Calculated properties

PdSe in P42/mbc, No. 135, based on the r2SCAN crystal structure by LAK -> computed band gap 0.54 eV [measured: PdSe (P42/m): band gap 0.2 eV (thermal gap)]
Ba2V2Te2O11 in P21/m, No. 11 by PBEsol -> computed band gap 3.19 eV
MnWO4 in P2/c by PBE+U -> computed band gap 2.77 eV
zircon-type TbVO4 by RPBE (remark: 4f levels left out) -> computed band gap 2.93 eV
NbSbO4 in Pna21, No. 33 by r2SCANh -> computed band gap 3.70 eV [measured: band gap 3.1 eV (powder)]
ThSi2-type BaGe2 by rVV10 -> computed band gap 0.00 eV [measured: BaGe2 (orthorhombic, Pnma): band gap 1.0 eV]
HgCl2 in Pnma, No. 62, using the r2SCAN-rVV10 relaxed structure by an optimally tuned hybrid with spin-orbit coupling -> computed band gap 5.57 eV [measured: band gap 4.4 eV]
Cd2SnO4 in Pbam, No. 55 by MS2 -> computed band gap 0.63 eV
orthorhombic PbBr2 by HSE06, corrected for spin-orbit coupling -> computed band gap 2.93 eV [measured: band gap 4.23 eV (from exciton spectrum)]
HfPtSn in F-43m, No. 216 by r2SCANh -> computed band gap 1.43 eV
defect chalcopyrite CdIn2Te4 by HSE06, corrected for spin-orbit coupling -> computed band gap 1.38 eV [measured: band gap 1.15 eV (293 K, indirect, unpolarized, optical absorption)]
antifluorite Li2Se by BLYP -> computed band gap 3.25 eV